| Compound | Symmetry | System | Theory | Remark | Result |
|---|---|---|---|---|---|
| gaseous InH(OMe) | - | name: hydrido(methoxo)indium | binary-encounter-Bethe (BEB) theory on G0W0 levels//ωB97X-D3(BJ) | not checked against measurements | total ionization cross section at an incident electron energy of 70 eV 10.0 Å²; total ionization cross section at an incident electron energy of 100 eV 9.91 Å²; total ionization cross section at an incident electron energy of 200 eV 8.18 Å²; total ionization cross section at an incident electron energy of 500 eV 5.02 Å²; total ionization cross section at an incident electron energy of 1000 eV 3.12 Å² |
| gaseous RuH(hfac)(CO)2 | - | name: dicarbonyl(hexafluoroacetylacetonato)hydridoruthenium | ωB97M-V//ωB97X-D3(BJ) | - | Ru 4d character of the orbital vacated on vertical ionization 52 %; O 2p character of the orbital vacated on vertical ionization 26 %; C 2p character of the orbital vacated on vertical ionization 19 %; r.m.s. radius of the orbital that loses an electron on vertical ionisation 2.0 Å |
| diamond (Fd-3m) with 0.781% of the C atoms replaced by Bi (1.4×10²¹ cm⁻³) | - | periodic charge-neutral doping, pristine r2SCAN lattice constants, SOC not included | TASK on r²SCAN geometries | not checked against measurements; its carriers are neither clearly free nor bound | valence-band shift ΔEv relative to the undoped crystal, aligned at the host cores 0.187 eV; VBM spectral weight 81 %; VBM weight on Bi 6.8 %; EC(doped) − EC(undoped) with the host cores aligned -0.102 eV; spectral weight PKm(k) of the conduction band edge state 92 %; Bi contribution to the conduction band minimum 6.7 % |
| shorted capacitor of polar (Pca21) Hf0.5Zr0.5O2 (001) on Ti-ended TiN(111) and under Pd(111) | - | 8 cation planes thick, ordered alloy, rock-salt TiN and fcc Pd strained to fit the film, abrupt single-domain model, polarization counted from cubic fluorite, at the top electrode | LDA on r²SCAN+rVV10 geometries | the same calculation in r2SCAN+rVV10 missed its lab check; the top electrode is strained by up to 5.4%; includes any change in the interface's bonding | electron barrier change ΔΦn upon polarization switching (away from the electrode minus toward it) -1.20 eV |
| amorphous mixed oxide of indium, gallium and zinc in the atomic proportions 3:2:1 | - | O atom (of a hydroxyl; neighbours In at 2.15 Å (which has 6 O), In at 2.19 Å (5 O), Zn at 2.42 Å (5 O); H at 0.985 Å; 0.98 Å from the defect) at interstitial H (charge +1; as a hydroxyl; nearest metals In at 2.4 Å, In at 2.6 Å, Ga at 2.6 Å, Ga at 2.6 Å and Zn at 2.7 Å), convolved with a 1 eV broadening function, energies calibrated on the observed peak of ZnO | LAK with a full core hole on r²SCAN geometries | such values missed their lab check; a learned potential made the glass | leading-edge position of the O K-edge XAS at σ_abs = 0.25 Mb 533.47 eV; O K-edge XAS centroid (528–548 eV) 539.09 eV; energy of the 1st of 3 peaks in the oxygen K-edge X-ray absorption spectrum 535.3 eV; absorption peak position E_peak at the O K edge (peak 2 of 3) 538.1 eV; position of the 3rd of 3 oxygen K-edge X-ray absorption peaks 539.8 eV |
| a-InGaZnO4 (6.9 OH/nm²) | - | reaction O-H* + ZnMe2 → O-ZnMe* + CH4 (first ligand exchange), computational cell spanning 1.16 nm^2 | r²SCAN+rVV10 | one patch of a glass that a learned potential made; charges from the smooth valence density | Bader partial charge q of the H reaction center in the transition state 0.41 e; Bader partial charge q of the Zn reaction center in the transition state 0.99 e; Bader partial charge q of the C reaction center in the transition state -0.40 e |
| wurtzite gallium mononitride | P63mc, No. 186 | pair made of a F dopant on a N site and a Be dopant on a Ga site (FN–BeGa), charge +1, atom: N with 1 Be at 1.70 Å and 3 Ga at 1.95 to 1.97 Å, 1.7 Å from the defect | r2SCAN | - | ground-state q_Bader(N) -1.79 e; change in N Bader charge relative to the perfect crystal -0.18 e |
| polar orthorhombic hafnium(IV) oxide | Pca21, No. 29 | pair made of a Zr dopant on a Hf site and a Si dopant on a Hf site (ZrHf–SiHf), defect charge -1, C1 point symmetry | PBEsol at r²SCAN's lattice | - | mean separation of the defect's silicon atom from 3 neighbouring oxygen atoms 1.718 Å |
| amorphous mixed oxide of indium, gallium and zinc in the atomic proportions 2:1:3 | - | O atom (bonded to 1 In, 1 Ga and 2 Zn; 3.93 Å from the defect) at interstitial H (charge +1; as a hydroxyl; nearest metals Zn at 2.5 Å, Zn at 2.5 Å, Zn at 2.6 Å, In at 2.7 Å and In at 3.2 Å) | r2SCAN | such values missed their lab check; a learned potential made the glass; includes a lasting rearrangement of the glass | oxygen-17 quadrupolar coupling C_Q 3.32 MHz; ηQ 0.22 |
| 3C-carborundum | - | vanadium dopant on a Si site, 3C polytype, charge -1, spin 1, about Td symmetry, nucleus: C with 4 Si at 1.88 to 1.90 Å, 3.61 Å from the atom with the most spin, mean of 12 alike | DD-PBE0 on HSE06 geometries | - | ¹³C isotropic hyperfine parameter a_iso -0.06 MHz; ¹³C anisotropic hyperfine parameter b (A∥ = a + 2b) 0.42 MHz; integrated spin magnetization in the atom's Voronoi volume 0.001 electrons |
| InP (indium monophosphide) | F-43m, No. 216 | interstitial hydrogen at the 30° Shockley partial with an phosphorus core, Burgers vector 1/6⟨112⟩, line along ⟨110⟩, glide plane (111), core structure: glide set, with its core atoms paired along the line, one defect per 16.7 Å of line | r2SCAN | - | distance between hydrogen and its closest atom in the bulk, charge +1 1.42 Å; Löwdin charge of H in the bulk, charge state +1 -0.02 e |
| gas-phase protolysis WH2Cp2 + (CH3)2NNH2 → WH(CH3N(CH3)NH)Cp2 + H2 | - | - | r²SCAN-D4//ωB97X-D3(BJ) | the same calculation in ωB97M-V missed its lab check on transition metals' reaction enthalpies | heat of reaction ΔH at 298 K 34.4 kJ/mol |
| Ga on Si's site near the interface of Si3N4 on the polar faces of Al0.25Ga0.75N | - | 5.0 Å into the amorphous Si3N4 from interface 2, the N face, (000-1), of Al0.25Ga0.75N against Si3N4, at a site bonded to 4 N | HISS | one site in one model; shallow levels aren't counted | stable charge state q at EF = EV (Al0.25Ga0.75N) 0.00 e; charge state with the lowest formation energy for EF at the CBM of Al0.25Ga0.75N -1 e |
| amorphous Ga-Zn oxide (Ga:Zn = 1:1) | - | Zn atom (bonded to 5 O; 2.01 Å from the defect) at an O vacancy (charge +2; the missing O was bonded to 2 Ga and 1 Zn; nearest metals Zn at 2.0 Å, Ga at 2.2 Å, Ga at 2.9 Å, Zn at 3.3 Å and Ga at 3.5 Å) | LAK on r²SCAN geometries | such values missed their lab check; a learned potential made the glass | ⁶⁷Zn quadrupole coupling constant (C_Q) -15.8 MHz |
| inward diffusive transport of sulfur at the stepped (211)-oriented Ir surface | - | S at 1.4 at./nm², from its strongest binding site on the surface to its strongest within 2.15 Å below it | r²SCAN+rVV10 + harmonic transition-state theory on rescaled rev-vdW-DF2 geometries and vibrations | not checked against measurements; the saddle leads to a state with a displaced host atom | log₁₀[k(200 °C)/s⁻¹] -32.9; log₁₀[k(300 °C)/s⁻¹] -24.9; log₁₀[k(400 °C)/s⁻¹] -19.3 |
| CH3CH(CH3)N* → CH3C(CH3)N* + H* on the Ni/Si-terminated NiSi(010) surface (lattice parameters b < a < c) | - | - | harmonic transition-state theory on rev-vdW-DF2 | this method missed its lab check on barriers | log10 kf(200 °C) in s⁻¹ 3.7; log10 kf(300 °C) in s⁻¹ 5.3; log10 kf(400 °C) in s⁻¹ 6.4; log10 of the backward rate constant in site⁻¹ s⁻¹ at 300 °C and unit coverages 4.9 |
| amorphous Ta2O5 with 4.7 OH per nm² | - | Zr atom (in C9H17N2Zr; bonded to 2 N and 5 C, and to O of the surface) of the adsorbed product of the step O-H* + ZrCp(NMe2)3 → O-Zr(C5H5)(NMe2)2* + HNMe2, coverage 0.79 per nm² | HSE06 ΔSCF on r²SCAN+rVV10 geometries | its lab check passed, but had no case like this; one small patch, and a learned potential made the glass; the surface is metastable, as it has a lower form; its calibration, in a metal, may not carry over; the product may have lower forms; less sure for a transition metal in a compound | Zr 3d5/2 binding energy (referenced to the vacuum level of the adsorbate-free surface, calibrated to one measured line) 185.57 eV |
| Ta2C (ditantalum carbide) | P-3m1, No. 164 | B bound to the C vacancy, B in 6-fold Ta coordination | r2SCAN | not checked against measurements | vacancy trapping energy of interstitial boron neglecting zero-point energy (positive when trapping is favorable) 3.29 eV; binding energy Eb between the vacancy and the B interstitial (zero-point vibrations included, positive if binding is favourable) 3.28 eV |
| WSi2 (tungsten silicide) | I4/mmm, No. 139 | Cl diffusing interstitially, highest-D direction, (001) in-plane | r²SCAN + harmonic transition-state theory | not checked against measurements; most of the impurity would be trapped at vacancies, so a measured diffusivity would be lower | base-10 logarithm of the diffusivity D (m²/s) at 100 °C -27.2; base-10 logarithm of the diffusivity D (m²/s) at 400 °C -17.9; base-10 logarithm of the diffusivity D (m²/s) at 800 °C -13.6; activation energy for diffusion from the Arrhenius slope at 400 °C 1.55 eV; log10 D0 (D0 in m²/s, T = 400 °C) -6.4 |
| MgZn7Se8 | F-43m | Re on Mg's site, an ordered alloy, with chemical potentials relative to the elements of 0 eV for Re and 0 eV for Mg | r²SCAN with HSE06 band edges | not checked against measurements | E_form at the VBM (q = +3) 3.21 eV; E_form at the VBM (q = +2) 3.41 eV; E_form at the VBM (q = +1) 4.10 eV; E_form at the VBM (q = 0) 5.95 eV; E_form at the VBM (q = -1) 8.91 eV; formation energy with the Fermi level at midgap 5.34 eV |
| NH2/H-terminated Si(100)-(2×1) (one of each per dimer, all NH2 on the same side of the dimer row) | - | band of the Hf-N stretch of N bonded to two C and Hf (mixed with the motion of the slab's own bonds; the lower in wavenumber of 2 such; one mode per cell) at the reacting site after the step N-H* + Hf(NEtMe)4 → N-Hf(NEtMe)3* + HNEtMe, slab model with a cell area of 1.2 nm² | rev-vdW-DF2 | the product may have lower forms; less sure, as it couples to atoms that were held | harm. freq. 306 cm⁻¹ |
| gas-phase proton-transfer reaction Ga(CH3)2Cl + HCl → Ga(CH3)Cl2 + CH4 | - | - | ωB97M-V//ωB97X-D3(BJ) | this method missed its lab check on activation energies | enthalpy of the singlet transition state relative to the separated reactants at 298 K 40.6 kJ/mol |
| Zn and Zr co-doped wurtzite AlN (8.33% and 8.33% of cation sites, respectively) | - | (0001) film with εxx = εyy = -1% in the film plane, one Al40Zn4Zr4N48 SQS supercell, all dipoles reversed together via the layered hexagonal structure | r2SCAN | the same calculation in r2SCAN+rVV10 missed its lab check; real films switch at far lower fields | forward intrinsic coercive field (maximum-slope estimate from the switching path) 35.4 MV/cm; Ec,int from the path's maximum slope, backward direction 35.6 MV/cm |
| Al3 N4 Y1 | Cm, No. 8 | Mn interstitial (Mn(i)), chemically ordered alloy | r2SCAN | this charge state isn't settled | nearest-neighbour distance dNN of Mn (neighbour: N), charge -2 1.96 Å |
| amorphous GeSe network | - | reaction Ge-Ge + NH3 → Ge-NH2 + H-Ge of one molecule with one Ge-Ge bond, at the bond giving the lowest saddle point located | r²SCAN on r²SCAN+rVV10 geometries | barely checked against measurements; a learned potential made the glass; probably about 0.2 eV too low, to judge by coupled cluster on molecules | activation energy Ea from the lowest-energy pre-reaction state at the bond 1.11 eV |
| amorphous Ru50Ti50 with one Ru atom replaced by B | - | mean across local environments, one per site | r2SCAN | not checked against measurements; a learned potential made the glass; the glass settled further at some sites | E_sub (vs. bulk B and bulk Ru) 0.56 eV |
| rhombohedral LaAlO3 | R-3c | N on O's site next to Si on Al's site, charge 0, atom: N with 1 Si at 1.79 Å, 1 Al at 1.95 Å and 4 La at 2.52 to 2.77 Å, part of the defect | HSE06 ΔSCF on r²SCAN geometries | such values missed their lab check | N 1s XPS chemical shift vs. N on the O site (q = -1) 0.55 eV |
| gas-phase ligand exchange PtH2(CH3)Cp + SiH4 → PtH3Cp + SiH3CH3 | - | - | transition-state theory with Eckart tunneling on ωB97M-V//ωB97X-D3(BJ) | not checked against measurements; part of the path wasn't followed, so the barrier may be higher; a far lower saddle may exist | log10 per-collision reaction probability (HPL, 100 °C) -30.0; log10 per-collision reaction probability (HPL, 200 °C) -24.7; log10 per-collision reaction probability (HPL, 300 °C) -21.1; log10 per-collision reaction probability (HPL, 400 °C) -18.6 |
| a-GaZnO (Ga:Zn = 1:5) | - | O atom (bonded to 3 Zn; 3.62 Å from the defect) at an O vacancy (charge 0; the missing O was bonded to 4 Zn; nearest metals Zn at 1.5 Å, Zn at 1.7 Å, Zn at 2.4 Å, Zn at 2.9 Å and Zn at 3.0 Å) | HSE06 on r²SCAN geometries | such values missed their lab check; a learned potential made the glass; includes a lasting rearrangement of the glass | oxygen-17 quadrupolar coupling C_Q 4.15 MHz |
| a-GaZnO (Ga:Zn = 2:1) | - | Ga atom (neighbours O at 1.83, 1.83, 1.83 and 1.89 Å; nearest metal Zn at 2.73 Å; 3.57 Å from the defect) at interstitial H (charge +1; as a hydroxyl; nearest metals Ga at 2.2 Å, Ga at 2.4 Å, Ga at 2.6 Å, Ga at 3.1 Å and Zn at 3.3 Å) | HSE06 ΔSCF on r²SCAN geometries | not checked against measurements; a learned potential made the glass; without the cell's charged background, about 0.2 eV higher per unit of positive charge | ΔBE(Ga 2p) relative to the Ga mean in the defect-free film -0.14 eV |
| surface reaction *HF → *F + *H on the Ru(0001) surface already carrying 11.8 fluorine atoms per nm² | - | periodic surface cell of 1.02 square nanometres | harmonic transition-state theory on RPBE//rev-vdW-DF2 | - | log10 of the backward rate constant in site⁻¹ s⁻¹ at 300 °C and unit coverages 7.3; log10 of the reactive sticking coefficient at 300 °C, neglecting site blocking by the layer -16.0 |
| w-aluminium nitride | - | pair made of a Zn dopant on an Al site and a Ti dopant on an Al site (ZnAl–TiAl), charge +1, spin 1/2, about Cs symmetry, nucleus: Al with 4 N at 1.87 to 1.91 Å, 1.91 Å from the atom with the most spin | r²SCAN on HSE06 geometries | the isotropic part lacks core polarization | ²⁷Al isotropic hyperfine coupling constant -21.8 MHz; ²⁷Al anisotropic hyperfine constant b (A∥ = a + 2b) 0.96 MHz |